EAM (force field) gives CoCu₃Al₃ (R3m, No. 160) (remark: doubtful: it relaxed to a cell whose proportions differ from the given one's by over 8%) a frequency of the lowest Γ-point optical mode (negative values denote imaginary frequencies) of 40.88 cm⁻¹. PET-MAD-S 1.6 (machine-learned potential) predicts that ordered PbS₀.₅Se₀.₅ (R3̄m, No. 166) (+1.5% isotropic strain within the (0001) plane) has a frequency of the lowest Γ-point optical mode (negative values denote imaginary frequencies) of 40.70 cm⁻¹. PBE predicts that Cd2HfSnO6 (R3) has a frequency of the lowest Γ-point optical mode (negative values denote imaginary frequencies) of 73.63 cm⁻¹. PET-OMAD-S+D3(BJ) (machine-learned potential) gives As₃Sb (Pm, No. 6) (under 2 GPa pressure) a frequency of the lowest Γ-point optical mode (negative values denote imaginary frequencies) of 75.24 cm⁻¹. r2SCAN predicts that ordered Si₀.₅Ge₀.₅ (R3̄m, No. 166) has a frequency of the lowest Γ-point optical mode (negative values denote imaginary frequencies) of 83.77 cm⁻¹. bond-order (force field) gives ordered Cd₀.₅Zn₀.₅Te (R3m, No. 160) (-1.2% isotropic strain within the (0001) plane) a frequency of the lowest Γ-point optical mode (negative values denote imaginary frequencies) of 61.66 cm⁻¹. PBE gives Ge₃C (P6₃mc, No. 186) a frequency of the lowest Γ-point optical mode (negative values denote imaginary frequencies) of 50.72 cm⁻¹. PBE gives SrMg₂N₂ (P3̄m1, No. 164) (-2.4% isotropic strain within the (0001) plane) a frequency of the lowest Γ-point optical mode (negative values denote imaginary frequencies) of 131.8 cm⁻¹, a mean clamped-ion dielectric constant of 6.135 and a directionally averaged long-wavelength refractive index of 2.477. LDA gives rutile HfO₂ a frequency of the lowest Γ-point optical mode (negative values denote imaginary frequencies) of 93.77 cm⁻¹. vdW-DF-C09 gives D022 TaAl₃ (+2% strain along [001], no Poisson relaxation) a frequency of the lowest Γ-point optical mode (negative values denote imaginary frequencies) of 149.0 cm⁻¹. PBE predicts that HfTiSe4 (P-4m2) has a frequency of the lowest Γ-point optical mode (negative values denote imaginary frequencies) of -86.55 cm⁻¹. PBE predicts that zinc-blende GaAs (F-43m) (+1.6% uniaxial strain along [110], other dimensions held) has a frequency of the lowest Γ-point optical mode (negative values denote imaginary frequencies) of 242.9 cm⁻¹.